Computed values

Task: estimate the r²SCAN+rVV10 result for a polar o-phase (Pca21) ZrO2 (101) film with 8 layers of metal ions and vacuum on both sides (bulk P along [001], H2O surface density of 5 per 37 Å² on each of the two faces) (remark: not checked against measurements; it may have no barrier to the lower form; only metastable).
Answer: fraction of the bulk polar displacement present at the slab centre, along the bulk polar direction 44 %, absolute in-plane polar displacement of the cations with respect to the anions at mid-film 0.128 Å and polar cation shift u_⊥ w.r.t. anions (film center, toward the + face) 0.056 Å